Simulation summary

TiIrRhGa [#119], W on the Ti site (WTi), 1 in 8
functional: SG4
electronic DOS in a window of about ±0.4 eV centered on the Fermi energy: 0.366 states/eV per atom

AgAl4 [#87], Pb on the Al site (PbAl) (site 1 of 2), 1 in 32
functional: SOGGA11
electronic DOS in a window of about ±0.4 eV centered on the Fermi energy: 0.389 states/eV per atom

Hf3Ta2S5Se5 [#156]
functional: DFT (r2SCAN)
electronic DOS in a window of about ±0.4 eV centered on the Fermi energy: 0.310 states/eV per atom

BaMoSbO6 [#149], neutral Sb interstitial (Sb_i), 27-atom cell
functional: DFT (r2SCAN)
electronic DOS in a window of about ±0.4 eV centered on the Fermi energy: 0.184 states/eV per atom